DFT results

According to r2SCAN meta-GGA, gold incorporated on the copper sublattice (Au_Cu) (next to 8 Cu) in D03 AlCu3 (1 out of 24) has a density of states within about 0.4 eV of the Fermi level of 0.263 states/eV per atom.

At the DFT-LDA level, a neutral missing molybdenum atom (v_Mo) in IMo3Se3 (R-3) (28 atoms per supercell, pure elements as reference) (remark: doubtful: it includes the strain energy of another functional's geometry) shows a formation energy of 2.2 eV.

At the r2SCAN meta-GGA level, the (001) surface of Ca5Pt2 intermetallic (C2/c) (t_film = 11.2 Å) shows a surface energy of 0.8 J/m².

According to r2SCAN-L, As3P2SbSc4Y2 (Cm) has a density of states within about 0.4 eV of the Fermi level of 0.127 states/eV per atom.